According to HSE06-D3//r²SCAN+rVV10, MoO₂Cl₂ adsorbed on GaAs(110) with one OH on each top Ga and one H on each top As (coverage 0.74 per nm², reacted: split into MoO3Cl (with O from the surface, unbound) and Cl (on Ga), 1 Mo-Cl bond opened) (remark: not checked against measurements; the surface is metastable, as it has a lower form; other products may be lower) has a ΔE_ads, reactive, from the gas phase (exothermic < 0) of -1.91 eV.